Simulation summary

Calculations on a surface Al atom (bonded to 4 O; 2.2 Å below the adsorbate-free surface's top heavy atom) beside intact adsorbed pyridine on bare amorphous Al2O3 (coverage 0.90 per nm²) with r2SCAN ΔSCF on r2SCAN+rVV10 geometries (remark: one small patch, and a learned potential made the glass; its calibration, in a metal, may not carry over; a bond of the surface opens) yield an Al 2p3/2 BE (vs. E_vac of the adsorbate-free surface, one-point calibration to experiment) of 80.37 eV. With HSE06 ΔSCF on r2SCAN+rVV10 geometries, we obtain for a C atom (in C2H5; bonded to 3 H and C) of reacted GaEt3 (split into C4H10Ga (on Al and N) and C2H5 (on Al)) on clean (10-10) surface of AlN (coverage 1.08 per nm²) (remark: its lab check passed, but had no case like this; other products may be lower) a C 1s BE (vs. E_vac of the adsorbate-free surface, one-point calibration to experiment) of 289.29 eV. Calculations on Mo(C6H6)(a) → Mo(a) + C6H6(a) on the (321) face of molybdenum with RPBE//rev-vdW-DF2 (remark: an adsorbate's ring lies on the surface, and has nearly left its metal) yield an energy barrier for the surface reaction from the adsorbed initial state of 0.33 eV. With optB86b-vdW, we obtain for the SeMoS/SMoSe bilayer of Janus MoSSe in the AbA BcB configuration (under a vertical pressure of 8 GPa, sites lettered from the bottom, anions in capitals) (remark: not checked against measurements; sensitive to the choice of valence shells) a vertical distance between the nearest atomic planes of adjacent layers of 2.505 angstrom.